{"formula": "Pb3CaTe4", "sg": "Cmmm", "xc": "r²SCAN", "lowest optical phonon at the zone centre (negative if imaginary) [cm⁻¹]": 25.96}
{"formula": "AuCaGe", "sg": "P-6m2", "xc": "PBEsol", "lowest optical phonon at the zone centre (negative if imaginary) [cm⁻¹]": 97.13}
{"formula": "AgCd2BO4", "sg": "I-42m", "xc": "r²SCAN", "lowest optical phonon at the zone centre (negative if imaginary) [cm⁻¹]": 51.77}
{"formula": "PtCuMoW", "sg": "Pmmm", "xc": "LDA", "lowest optical phonon at the zone centre (negative if imaginary) [cm⁻¹]": 99.64}
{"formula": "Ca2GaAl", "sg": "R3m", "case": "on the lattice of Ba2GaAl", "xc": "HSE06+D3(BJ)", "remark": "doubtful: differences from other cells or methods may come from unequal k-meshes, smearings or other settings", "lowest optical phonon at the zone centre (negative if imaginary) [cm⁻¹]": 50.17}
{"formula": "In2LiSbTe2", "sg": "I-4m2", "xc": "rev-vdW-DF2", "lowest optical phonon at the zone centre (negative if imaginary) [cm⁻¹]": 42.36}
{"formula": "NbTiSi2", "sg": "Pmc21", "xc": "PET-OMat-S (machine-learned potential)", "lowest optical phonon at the zone centre (negative if imaginary) [cm⁻¹]": 151.5}
{"formula": "D023 InPd3", "case": "uniaxial [001] strain of +1%", "xc": "HSE06", "lowest optical phonon at the zone centre (negative if imaginary) [cm⁻¹]": 99.40}
{"formula": "tetragonal tin monoxide", "case": "uniaxial [110] strain of -3%, laterally clamped", "xc": "r2SCAN+D3(BJ)", "lowest optical phonon at the zone centre (negative if imaginary) [cm⁻¹]": 116.9}
{"formula": "RaMg2TeS2", "sg": "Immm", "xc": "PBEsol", "lowest optical phonon at the zone centre (negative if imaginary) [cm⁻¹]": 23.45}
{"formula": "B2AsN", "sg": "P-4m2", "case": "P = 8 GPa", "xc": "PBEsol", "lowest optical phonon at the zone centre (negative if imaginary) [cm⁻¹]": 304.3}
{"formula": "GaInSb2", "sg": "Pmm2", "xc": "LDA", "lowest optical phonon at the zone centre (negative if imaginary) [cm⁻¹]": 30.97}
{"formula": "Bi2Be2LiNa", "sg": "P-3m1", "xc": "PBEsol", "lowest optical phonon at the zone centre (negative if imaginary) [cm⁻¹]": 23.14}
{"formula": "1T-tantalum diselenide", "case": "uniaxial [11-20] strain of -0.8%", "xc": "r2SCAN+D3(BJ)", "lowest optical phonon at the zone centre (negative if imaginary) [cm⁻¹]": 154.4}
{"formula": "CuBaAs", "sg": "P-6m2", "case": "using the BaCuP cell parameters", "xc": "r²SCAN", "lowest optical phonon at the zone centre (negative if imaginary) [cm⁻¹]": 110.5}
{"formula": "CsRbHOBr", "sg": "Cm", "xc": "SevenNet-l3i5 (machine-learned potential)", "lowest optical phonon at the zone centre (negative if imaginary) [cm⁻¹]": 29.50}